{"formula": "zircon (ZrSiO₄)", "case": "Al-vacancy pair (Al_Si–V_O), charge 0, spin 1/2, about Cs symmetry, nucleus: Al with 3 O at 1.71 to 1.72 Å, part of the defect and with the most spin", "xc": "DD-PBE0 on HSE06 geometries", "remark": "the isotropic part lacks core polarization", "isotropic hyperfine parameter a for ²⁷Al [MHz]": 288, "²⁷Al dipolar hyperfine coupling b (A∥ = a_iso + 2b) [MHz]": 25.1}
{"formula": "theta-Al2O3", "sg": "C2/m", "case": "vacancy of O next to interstitial H, charge 0, spin 1/2, on the O site with 3 Al at a mean 1.79 Å, about Cs symmetry, nucleus: Al with 1 H at 1.72 Å and 5 O at 1.85 to 2.01 Å, 3.37 Å from the atom with the most spin", "xc": "HSE06", "remark": "this charge is never the stable one; the isotropic part lacks core polarization", "isotropic hyperfine parameter a for ²⁷Al [MHz]": 238, "²⁷Al dipolar hyperfine coupling b (A∥ = a_iso + 2b) [MHz]": 14.0}
{"formula": "AlN", "case": "Ge-S pair (Ge_Al–S_N), charge +1, spin 1/2, about Cs symmetry, nucleus: Al with 4 N at 1.88 to 1.90 Å, 4.92 Å from the atom with the most spin, mean of 2 alike", "xc": "DD-PBE0 on HSE06 geometries", "remark": "this charge is never the stable one; the isotropic part lacks core polarization", "isotropic hyperfine parameter a for ²⁷Al [MHz]": 16.5, "²⁷Al dipolar hyperfine coupling b (A∥ = a_iso + 2b) [MHz]": 1.01}
{"formula": "Si", "case": "Al-Au pair (Al_Si–Au_Si), charge 0, spin 1, about C3v symmetry, nucleus: Al with 3 Si at 2.43 Å and 1 Au at 2.56 Å, part of the defect, 2.56 Å from the atom with the most spin", "xc": "DD-PBE0 on HSE06 geometries", "remark": "the ground state is unsure; the isotropic part lacks core polarization", "isotropic hyperfine parameter a for ²⁷Al [MHz]": -8.90, "²⁷Al dipolar hyperfine coupling b (A∥ = a_iso + 2b) [MHz]": -0.42}
{"formula": "monoclinic HfO₂", "sg": "P2₁/c, #14", "case": "Al-La pair (Al_Hf–La_Hf), charge -1, spin 1/2, about C1 symmetry, nucleus: Al with 6 O at 1.85 to 2.22 Å, part of the defect, 1.87 Å from the atom with the most spin", "xc": "r2SCAN on HSE06 geometries", "remark": "this charge is never the stable one; the isotropic part lacks core polarization", "isotropic hyperfine parameter a for ²⁷Al [MHz]": -12.2, "²⁷Al dipolar hyperfine coupling b (A∥ = a_iso + 2b) [MHz]": 0.77}
{"formula": "hafnon (HfSiO₄)", "case": "Al-vacancy pair (Al_Si–V_O), charge 0, spin 1/2, about Cs symmetry, nucleus: Al with 3 O at 1.72 Å, part of the defect and with the most spin", "xc": "r2SCAN on HSE06 geometries", "remark": "the isotropic part lacks core polarization", "isotropic hyperfine parameter a for ²⁷Al [MHz]": 334, "²⁷Al dipolar hyperfine coupling b (A∥ = a_iso + 2b) [MHz]": 26.5}